Calculated properties

Nb₂AlC MAX phase (#194) by MACE-MPA-0 (machine-learned potential) -> atomic volume 14.8 Å³ per atom
Ga₃AlSeTe₅ (#8), (010) surface, 8.3 Å film by HISS -> calculated min. direct gap 2.367 eV
ZrSn₂TiTe₈ (#12) by rev-vdW-DF2 -> atomic volume 31.1 Å³ per atom
La5Si3O (P63/mcm), S substituting for O, 1 in 4 by mBEEF (remark: doubtful: it includes the strain energy of another functional's geometry) -> substitution energy E_sub 1.96 eV